{"formula": "Zn16SnSi16Sb31", "sg": "C2", "case": "(310) surface", "xc": "r2SCAN meta-GGA", "surface energy [J m-2]": 0.69}
{"formula": "YNbN2", "sg": "P63/mmc", "xc": "HSE06 hybrid DFT", "formation energy from the elements [eV/atom]": -1.55}
{"formula": "xenotime-type ScAsO4", "xc": "HSE06 with spin-orbit coupling where it matters, at 300 K", "electron density-of-states effective mass (HSE06) [mₑ]": 0.55}
{"formula": "Mg2HgSe3", "sg": "Cmc21", "xc": "derived from HSE06, and from the study of doping limits (r2SCAN, against HSE06's band edges)", "energy span from the hole-doping limit to the electron-doping limit [eV]": 2.01}
{"formula": "Sc2NiSi3", "sg": "Pmmn", "xc": "r2SCAN meta-GGA", "atomic volume [Å3/atom]": 15.8}
{"formula": "AlSnO(BO3)", "sg": "Pnma", "xc": "HSE06 with spin-orbit coupling where it matters, at 300 K", "electron density-of-states effective mass (HSE06) [mₑ]": 4.49}
{"formula": "LuTiTaO6", "sg": "Pna21", "xc": "r2SCAN meta-GGA", "atomic volume [Å3/atom]": 11.4}
{"formula": "hexagonal TiB2(0001)", "xc": "DFT (PBEsol)", "surface energy [J m-2]": 4.54}
{"formula": "InSbSe", "sg": "P-3m1", "xc": "r2SCAN+rVV10", "modulus of elasticity in shear [GPa]": 15, "elastic modulus (E) [GPa]": 37}
{"formula": "SnO", "sg": "Pmn21", "xc": "r2SCAN+rVV10", "formation energy from the elements [eV/atom]": -1.33, "measured": "SnO (tetragonal, P4/nmm): formation enthalpy = -1.48 eV/atom"}
{"formula": "beta-NaFeO2-type LiGaS2(010)", "xc": "r2SCAN+rVV10", "surface energy [J m-2]": 0.64}
{"formula": "ZnGaAlO4", "sg": "Imma", "case": "Ga-site vanadium", "xc": "the study of a defect (r2SCAN, against HSE06's band edges)", "E_f(defect) at EF = (EV + EC)/2 for the most favorable chemical potentials [eV]": 0.07}